Computed values

Crystal; Theory; Total energy change from the initial state [eV]
Si: silicon with 1 As and 1 C added, and 3 Si removed, structure 72c75f; PBEsol; -0.35